According to RPBE//r²SCAN+rVV10, the reaction O-AlMeCl* + N2H4 → O-AlCl(NHNH2)* + CH4 (co-reactant's ligand exchange; following O-H* + AlMe2Cl → O-AlMeCl* + CH4; the grafted Al is bonded to one O and one OH of the surface) on α-cristobalite SiO2(101) with 4.9 single silanols per nm² (1.63 nm² cell) (remark: not checked against measurements) has a reaction energy from separated reactants to separated products of -0.66 eV, an overall reaction energy at the most favourable site found (isolated reactants → isolated products) of -0.98 eV, an energy change on going from infinitely separated reactants to surface-bound products, before any desorb of -0.57 eV and a desorption energy of the gaseous byproduct of -0.09 eV. According to one-shot HSE06 on r²SCAN+rVV10 orbitals and geometries, a free-standing (001) slab of polar orthorhombic (Pca21) HfO2 with 6 cation layers (polar axis c, 1×2 cell, with 2 × (OH⁻ added on the positive face and H⁺ added on the negative face), doped with 2 N for O and 1 O vacancy per 52 Å² cell, dopants in the outermost cation layer at the polarization's positive face) (remark: not checked against measurements; includes a lasting rearrangement of the host) has a solution energy with NH3 consumed and H2O released of 2.015 eV per N. At the DFT-PBEsol level, the band of the C-C stretch of CH bonded to two C (mixed with the Si-C stretch of C bonded to two C and Si; bend of CH bonded to two C; the 3rd highest in wavenumber of 3 such; one mode per cell) at the reacting site after the step N-H* + SiPh(OMe)3 → N-SiPh(OMe)2* + MeOH on β-Si3N4(0001) (NH2: 6.0 nm⁻², NH: 6.0 nm⁻²) (1.5 nm² per periodic cell) (remark: not checked against measurements; the product may have lower forms) shows an out-of-plane IR intensity per cell of 7.7 km/mol. According to r²SCAN+rVV10, the antipolar Pbca phase of Hf0.5Zr0.5O2 with 3.12% of anion sites occupied by N and 1.56% of O sites left vacant for charge compensation (Hf16Zr16O61N2 SQS supercell, one configuration, matched to the polar phase's (111) plane at -2% biaxial strain, own lowest-energy orientation) has a Q_Bader(Hf), mean of 2.71 e, a Q_Bader(Zr), mean of 2.67 e, a Q_Bader(O), mean of -1.35 e and a Q_Bader(N), mean of -1.71 e. At the r²SCAN ΔSCF on r²SCAN+rVV10 geometries level, an Al atom (in a molecule with no bond to the surface; bonded to 3 C) of intact adsorbed AlEt3 on (0001) surface of ruthenium with every fcc hollow occupied by one hydrogen atom (adsorption density 0.99 nm⁻²) (remark: its lab check passed, but had no case like this; its calibration, in a metal, may not carry over; a charge-transfer final state, so the main line may lie higher) shows an Al 2p3/2 binding energy (referenced to the Fermi level, calibrated to one measured line) of 72.17 eV. According to HSE06 on r²SCAN geometries, an O atom (bonded to 1 In, 1 Ga and 1 Zn; 3.73 Å from the defect) at two interstitial H from a split H2 (charge 0; as one H on metal and a hydroxyl; the metals nearest to either H are Zn at 1.9 Å, In at 1.9 Å, Ga at 2.4 Å, In at 2.5 Å and Zn at 3.2 Å) in underdense amorphous InGaZnO4 of density 4.75 g/cm³ (remark: such values missed their lab check; a learned potential made the glass) has a ¹⁷O quadrupole coupling C_Q (eQV_zz/h) of 4.72 MHz. At the optB88-vdW//rev-vdW-DF2 level, the reaction Ti(N(CH3)2)4* → Ti(CH3NCH2)(N(CH3)2)3* + H* on Si-terminated C54-TiSi2(111) precovered with 5.5 I per nm² (slab cell with a surface area of 1.82 nm²) (remark: the same calculation in rev-vdW-DF2 missed its lab check on clean surfaces' barriers; the barrier may be too high, as the path starts above the reactants' lowest state; any barrier to entering the layer is left out) shows a saddle-point energy with respect to the gaseous reactant of -0.21 eV. At the r²SCAN+rVV10 level, Mg-doped polar orthorhombic (Pca2_1) ZrO2 with Mg on 3.12% of cation sites, compensating vacancies on 1.56% and uncompensated vacancies on 1.56% of the O sites (zero stress, single Zr31MgO62 SQS, single domain, axis 1 ∥ long axis, axis 3 ∥ P (fluorite reference)) shows a clamped-ion piezoelectric coefficient e33 of 0.61 C/m2, an e33 − e33^(0), with e33^(0) the clamped-ion term of -2.26 C/m2 and a clamped-ion elastic constant C33 of 412 GPa. According to RPBE on rescaled rev-vdW-DF2 geometries, a single Mg_Si defect 0.4 Å beneath the Si-terminated ZrSi2(021) surface (b > a > c) (remark: the same calculation in rev-vdW-DF2 missed its lab check on pure metals) has a Mg_Si defect formation energy with chemical potentials from solid Mg and solid Si of 0.53 eV and a segregation energy relative to the equivalent site 5.3 Å below the surface (negative if this site is favored) of -0.67 eV. According to DD-PBE0 on HSE06 geometries, Sr on Zr's site next to a vacancy of O in monoclinic ZrO2 (space group P21/c) (charge -1, spin 1/2, on the O site with 3 Zr at a mean 2.09 Å, about C1 symmetry, nucleus: Zr with 6 O at 2.07 to 2.18 Å, with the most spin) has a spin density integrated over the atom's Voronoi cell of 0.291 electrons. According to DD-r²SCAN, a pair made of substitutional As and substitutional Sb in germanium (Ge) (lowest formation energy configuration for each q) (remark: the pair may not be bound) has a lowest principal value of the force dipole tensor at defect charge q = +2, Fermi level at the top of the valence band (positive when it dilates the crystal) of 7.5 eV, an elastic dipole P_mid (intermediate eigenvalue, positive for outward expansion of the crystal), charge +2, EF = VBM of 7.8 eV and a maximum eigenvalue of the elastic dipole tensor Pij for q = +2 and EF = E_VBM (positive = expansive) of 7.8 eV. At the r²SCAN+rVV10//rev-vdW-DF2 level, the SiH3Cl* → SiH3* + Cl* step on a CoSi(100) slab with Co/Si termination and 0.6 iPr-dad per nm² already adsorbed (1.56 nm² cell, iPr-dad: 1,4-diisopropyl-1,4-diazabutadiene) (remark: the same calculation in rev-vdW-DF2 missed its lab check on clean surfaces' barriers; the energy of spin polarization is rev-vdW-DF2's; the slab's lower magnetic state isn't used) shows an activation energy of the reverse reaction from the separately adsorbed products of 0.64 eV.